{"formula": "Mo4Ta2BC3", "sg": "Amm2, no. 38", "xc": "DFT (r2SCAN)", "remark": "doubtful: the cell and its end members may not have kept one structure", "energy of mixing from TaMo2B2 and TaMo2C2 in the P4/mbm structure [meV/atom]": 28.18}
{"formula": "Mo2TaBC", "sg": "Pmc21, no. 26", "xc": "DFT (LDA)", "remark": "doubtful: it includes the strain energy of another functional's geometry", "energy of mixing from TaMo2B2 and TaMo2C2 in the P4/mbm structure [meV/atom]": 50.84}